{"formula": "orthorhombic C1 N2 Nb3", "sg": "Cmc21, No. 36", "xc": "revTPSS", "DOS within ~0.4 eV of E_F [states/eV per atom]": 0.346}
{"formula": "tetragonal Ge2 Hf3", "sg": "P4/mbm, No. 127", "case": "Cd(Hf) center (4-fold site), site fraction 1/18", "xc": "r2SCAN", "DOS within ~0.4 eV of E_F [states/eV per atom]": 0.482}